DFT results

According to DD-PBE0 on HSE06 geometries, a Sc–F defect pair (Sc_Si–Fᵢ) in 4H-silicon carbide (4H polytype, charge -1, spin 1/2, on the quasi-cubic site of Si, about C1 symmetry, nucleus: C with 4 Si at 1.87 to 1.90 Å, 2.69 Å from the atom with the most spin) (remark: this charge is never the stable one) has an isotropic ¹³C hyperfine coupling constant of 29.8 MHz, a dipolar ¹³C hyperfine coupling constant T (A∥ = a_iso + 2T) of 9.26 MHz and a net spin within the atom's Voronoi cell of 0.086 electrons.
According to r2SCAN on HSE06 geometries, an Al–N defect pair (Al_C–N_C) in diamond (carbon) (charge +1, spin 1/2, about Cs symmetry, nucleus: C with 4 C at 1.50 to 1.56 Å, 1.5 Å from the atom with the most spin, mean of 2 alike) (remark: probably depends on the cell's size; in a test radical the isotropic part was over 25% off the all-electron value) has an isotropic ¹³C hyperfine coupling constant of -4.18 MHz and a dipolar ¹³C hyperfine coupling constant T (A∥ = a_iso + 2T) of 1.93 MHz.